reaction Ta(N(CH3)2)5* → Ta(CH3NCH2)(N(CH3)2)4* + H* on Si-terminated TaSi2(10-12) by r2SCAN+rVV10//rev-vdW-DF2 (remark: the same calculation in rev-vdW-DF2 missed its lab check; the barrier may be too low, as DFT didn't follow the whole path) → activation energy from the adsorbed reactant 0.34 eV, apparent activation barrier, referenced to the gas-phase reactant -0.68 eV